Computed values

[r2SCAN+rVV10] amorphous GeSe2, one NH3 molecule, at one cell's bottleneck, centred 2.56 Å from the nearest atom of the undisturbed glass, closest contact H to Se 2.45 Å, at the transition state (remark: a learned potential made the glass; a lower path may be missing): harmonic wavenumber ν̃ of the highest-frequency guest mode in a rigid glass matrix = 3470 cm^-1, harmonic vibrational frequency of the guest's 2nd highest mode with the glass atoms frozen = 3440 cm^-1, 3rd highest harmonic normal-mode frequency of the gas species with the glass network fixed = 3340 cm^-1, 4th highest harmonic vibrational wavenumber of the guest in the rigid glass = 1610 cm^-1, 5th highest harmonic vibrational wavenumber of the guest in the rigid glass = 1600 cm^-1, 6th highest harmonic vibrational wavenumber of the guest in the rigid glass = 1190 cm^-1